crystal, space group, case, theory, remark, result
cubic YPdNiIn, F-43m, "(110)-oriented surface, 9.3-Å-thick slab", hybrid DFT (HSE06), -, calculated band gap 0.00 eV
triclinic Ba2Se3, P-1, "(010)-oriented surface, 9.8-Å-thick slab", HISS, -, calculated smallest direct gap 3.189 eV
SnGe5Se5Te, P3m1, -, TM, -, calculated widest gap near the Fermi level 0.281 eV; calculated gap between filled and empty levels 0.281 eV
monoclinic CaTa2O6, C2/m, -, MACE-MPA-0+D3(BJ) (machine-learned potential), -, bulk modulus 100 GPa
Ni2TeSe3, -, "neutral Ni vacancy (next to 4 Se and 2 Te) in a sheet, 36-atom cell", HSE03, -, work function 4.90 eV
orthorhombic Cd4ZnS4Te, Imm2, "Cd_{i}^0, 30-atom cell, μ_i = μ_i(pure element)", hybrid DFT (HSE06), doubtful: it includes the strain energy of another functional's geometry, formation energy 2.91 eV
orthorhombic ordered Si0.5Ge0.25Sn0.25, Fmm2, "(110)-oriented surface, slab thickness 13.0 Å, H-passivated", hybrid DFT (HSE06), -, calculated smallest direct gap 1.429 eV
tetragonal TiPd3, I4/mmm, "(100)-oriented surface, 5.8-Å-thick slab", r2SCAN+rVV10, -, calculated band gap 0.00 eV
cubic K2YO6I, Fm-3m, "(110)-oriented surface, 5.8-Å-thick slab", HSE12, -, calculated band gap 4.24 eV
tetragonal Ca2CdHgGe2, P-4m2, -, hybrid DFT (HSE06), -, calculated band gap 0.00 eV
trigonal MgLaRu, P31m, "V_{Ru}^0 (next to 6 La and 3 Mg), 27-atom cell, μ_i = μ_i(pure element)", r2SCAN+D3(BJ)-ATM, -, formation energy -0.10 eV
Hf3TiBi4, Pmmn, "sheet, 2 layers", rVV10, -, work function 4.46 eV
monoclinic W2CoNi, C2/m, "(010)-oriented surface, 5.5-Å-thick slab", DFT-PBEsol, -, work function 4.14 eV
Zr6GeSb2, P-62m, "(10-10) surface, 19.5 Å film", BEEF-vdW, doubtful: it includes the strain energy of another functional's geometry, surface energy 1.55 J/m²
tetragonal TiNb2Ga4, I4/mmm, -, MACE-MPA-0 (machine-learned potential), -, elastic constant C44 12.16 GPa; Poisson's ratio (Hill average) 0.376; longitudinal speed of sound in a polycrystal 4.875 km/s; transverse speed of sound in a polycrystal 2.170 km/s; elastic Debye temperature 286.1 K
trigonal ZrMo2O8, P-3m1, -, HSE06+D3, -, shear modulus (Hill average) 18.92 GPa; Young's modulus (Hill average) 47.81 GPa; elastic constant C13 20.86 GPa; elastic constant C33 17.87 GPa; Poisson's ratio (Hill average) 0.263